Simulation summary

* vacant O site near the amorphous SiO2/monolayer MoS2 interface, site in the amorphous SiO2 film, 4.0 Å off interface 2, CN = 2 (Si): HISS (remark: one site in one model; shallow levels aren't counted) thermodynamically stable charge state over the entire 1L-MoS2 band gap 0.00 e